transition-state theory on PBEsol run on isolated Co adatom on Cu(100) with 25% Cr in the top layer (remark: not checked against measurements; the added element's arrangement is assumed; the prefactor is assumed, and may be tenfold off) finished: Γex per path for adatom exchange with a surface atom at 25 °C = 0.011 s⁻¹, Γex per path for adatom exchange with a surface atom at 100 °C = 9.5 s⁻¹, Γex per path for adatom exchange with a surface atom at 250 °C = 20000 s⁻¹, Γex per path for adatom exchange with a surface atom at 400 °C = 1.4e+06 s⁻¹
transition-state theory on PBEsol with r2SCAN+rVV10's prefactor run on isolated Cu adatom on Al(111) with 25% Si in the top layer (remark: not checked against measurements; the adatom is metastable, as it's lower once it enters or rearranges the surface; it's partly embedded in the top layer; the added element's arrangement is assumed; the prefactor is assumed, and may be tenfold off) finished: Γex per path for adatom exchange with a surface atom at 25 °C = 4.9e+10 s⁻¹, Γex per path for adatom exchange with a surface atom at 100 °C = 1.2e+11 s⁻¹